DFT results

[PBEsol (partly with r2SCAN force constants) + T-matrix] beta-Ga2O3 (space group C2/m), Fe incorporated on the Ga sublattice (Fe_Ga), Ga_oct site, q = +2, 3 unpaired electrons (remark: not checked against measurements; the defect's scattering is probably a little low; a charged defect's resonance can depend on the cell's size; leaves out scattering by the defect's spin or reorientation; the change in the bonds probably reaches beyond the atoms calculated; sensitive to a small gap between the defect's levels): lowest resonant phonon-scattering frequency (sharp or broad, from the scattering phase shifts) = 5.5 THz
[optB86b-vdW] SnS2 monolayer supported on a polar α-In2Se3-like In2Te3 monolayer, 2×2 SnS2 on the octahedral side of a √3×√3 polar layer strained to match, 30° twist, P away from SnS2 (remark: not checked against measurements; rough, as the gap is nearly or fully closed): valence band maximum relative to the vacuum above = -5.529 eV, conduction band minimum relative to the vacuum above = -5.450 eV